Computed values

## orthorhombic BaPtH4 (space group No. 71)
LDA results
CBM effective mass: 0.29 m₀

## tetragonal ScGa2AlN4 (space group No. 82)
r²SCAN results
CBM effective mass: 0.40 m₀

## monoclinic MgWS4 (space group No. 15)
r2SCAN+rVV10 results
CBM effective mass: 0.83 m₀

## trigonal MgZn3Se2Te2 (space group No. 156)
PBEsol results
CBM effective mass: 0.09 m₀

## trigonal CsCaLaCl6 (space group No. 149)
LDA results
remark: doubtful: it relaxed to a cell whose proportions differ from the given one's by over 8%
CBM effective mass: 3.47 m₀

## trigonal Rb6Te2SeS (space group No. 143)
optB86b-vdW results
remark: doubtful
CBM effective mass: 0.51 m₀

## orthorhombic CdZn3S2Se2 (space group No. 38)
r2SCAN+rVV10 results
CBM effective mass: 0.15 m₀

## monoclinic LiAs3O8 (space group No. 12)
r2SCAN+rVV10 results
CBM effective mass: 0.51 m₀